| Crystal | Space group | System | Theory | Remark | Result | experimental value |
|---|---|---|---|---|---|---|
| Ti3B4 | C2/m | Ti-site Au (Au_Ti) (7-fold site), on 1 of 15 sublattice sites | r2SCAN meta-GGA | - | density of states within about 0.4 eV of the Fermi level 0.332 states/eV per atom | - |
| ZrCaN2 | R-3m | - | HSE06 hybrid DFT | - | calculated widest gap near the Fermi level 1.397 eV; calculated gap between filled and empty levels 1.397 eV | - |
| Ni3PtCo3 | P63/m | (10-10) surface plane, 11.5 Å thick layer | DFT (PBEsol) | - | work function 4.72 eV | - |
| Mg2InAsN4 | Pmn21 | - | DFT (PBEsol) | - | volume 12.8 Å³ per atom | - |
| Bi2CdBa2 | Cmc21 | (100) surface plane, 10.0 Å thick layer | HSE06 hybrid DFT | - | surface energy 0.59 J/m² | - |
| W2VSi6 | I4/mmm | (110) surface plane, 6.7 Å thick layer | DFT (PBEsol) | - | surface energy 2.49 J/m² | - |
| Rb2TlFeO4 | I-4 | - | PBEsol+U | not the ground state | calculated band gap 0.65 eV | - |
| BaGe3Te2Se2 | Pm | - | PET-OMat-S (machine-learned potential) | - | volume 30.1 Å³ per atom | - |
| ZnCuLa2Si2 | P-6m2 | neutral missing Si atom (v_Si) (next to 3 Zn), 24-site supercell | AM05 | - | density of states within about 0.4 eV of the Fermi level 0.769 states/eV per atom | - |
| Nb2MoZn | P4/mmm | Hf substituting for Nb, 1 in 16 | DFT-LDA | doubtful: it includes the strain energy of another functional's geometry | substitution energy -0.43 eV | - |
| AlSiO3 | P-31m | - | DFT (PBEsol) | - | formation energy -2.81 eV per atom | - |
| Pt2TiS2Se4 | P-3m1 | Se-site P (P_Se) (site 1 of 2), on 1 of 16 sublattice sites | r2SCAN+D3(BJ) | - | density of states within about 0.4 eV of the Fermi level 0.361 states/eV per atom | - |
| NdRu2CP | Cmcm | - | DFT (PBEsol) | - | magnetic moment 0.64 μB per atom | - |
| Ni3PdCo2 | C2/m | (100) surface plane, 8.2 Å thick layer | DFT (PBEsol) | - | calculated band gap 0.00 eV | - |
| Al8N7P | Cm | neutral missing Al atom (v_Al) (site 2 of 8), 32-atom cell, μi = μi(pure element) | DFT (PBEsol) | - | formation energy 4.00 eV | - |
| Ir2CoZn | R3m | (11-20) surface, 8.1 Å film | BEEF-vdW | - | magnetic moment 0.58 μB per atom | - |
| NiTa2Ge | P21/m | (010) surface plane, 3.6 Å thick layer | r2SCAN+rVV10 | - | work function 4.24 eV | - |
| Ga2InP2Sb | Imm2 | - | DFT (PBEsol) | - | formation energy -0.19 eV per atom | - |
| CuPd2Ca2 | Immm | neutral missing Ca atom (v_Ca), 30-site supercell | optB88-vdW | - | density of states within about 0.4 eV of the Fermi level 0.369 states/eV per atom | - |
| RhNi3Al4 | P4/mmm | Cu substituting for Ni (site 1 of 2), 1 in 12 | PET-OMat-S (machine-learned potential) | - | substitution energy 0.82 eV | - |
| MgAsP | Pna21 | - | DFT (PBEsol) | - | volume 25.0 Å³ per atom | - |
| IrBiTe | P213 | (001) surface, 16.3 Å film | TASK | - | calculated band gap 0.38 eV | - |
| PtAl8 | I4/mmm | neutral He interstitial, 27-atom cell | r2SCAN meta-GGA | - | density of states within about 0.4 eV of the Fermi level 0.331 states/eV per atom | - |
| Ba3Sr | Cmcm | (001) surface, 6.8 Å film | r2SCAN+SOC | - | work function 2.36 eV | - |
| TaKN2 | I-42d | N-site C (C_N), on 1 of 16 sublattice sites | MACE-MPA-0 (machine-learned potential) | - | substitution energy 2.93 eV | - |
| Ni7Pd | R-3m | (11-20) surface plane, 3.8 Å thick layer | DFT (PBEsol) | - | magnetic moment 0.70 μB per atom | - |
| CdAg2SiSe2Te2 | Fmm2 | (110) surface plane, 9.1 Å thick layer | HSE06 hybrid DFT | - | mean distance to the nearest neighbour 2.471 Å; distance between the film's outermost nuclei 9.833 Å; shortest distance between two atoms 2.234 Å | - |
| Ba2MgBi2 | Cmc21 | (100) surface, 5.0 Å film | PET-MAD-S 1.6 (machine-learned potential) | - | surface energy 0.53 J/m² | - |
| tetradymite-type Bi2Te2Se | - | Bi-site Cd (Cd_Bi), on 1 of 14 sublattice sites | HSE06+D3(BJ) | doubtful: the k-mesh, or the interpolation on it, may be too coarse | calculated widest gap near the Fermi level 0.885 eV | Bi2Te2Se (R-3m): band gap 0.3 eV (n-type) |
| BaLaPd2As2 | P-3m1 | neutral Ba vacancy, 24-atom cell, from the pure elements | HSE06 hybrid DFT | doubtful: it includes the strain energy of another functional's geometry | formation energy 4.43 eV | - |
| angelellite (Fe4As2O11) | P-1 | neutral missing Fe atom (v_Fe) (site 2 of 2), 34-site supercell | DFT (PBEsol) | not the ground state; doubtful: the moment doesn't fit the electron count, so bands are partly filled on this k-mesh | density of states within about 0.4 eV of the Fermi level 0.417 states/eV per atom; spin polarisation near the Fermi level -42.81 %; net spin moment of the cell 29.78 μB; largest spin moment on one atom 3.761 μB | - |
| cubic ZrFeF6 | - | - | r2SCAN meta-GGA | - | lattice constant a 8.109 Å | a = 8.086 Å (ordered ReO3 type, cubic, 298 K) |